Compound & System & Functional & d(Si–F) of the new bond in the product [Å] \\
\hline
silicon (100)-(2×1) with a single fluorine on each dimer atom & etch step F(g) → F (on its neighbour Si), with the surface's Si-Si parted (the first reaction of F• near the Ge-Si back bond of (*Si)2(*SiF)GeF; Ge in place of the reacting Si atom), surface unit cell of 1.18 nm² & r²SCAN+rVV10 & 1.63 \\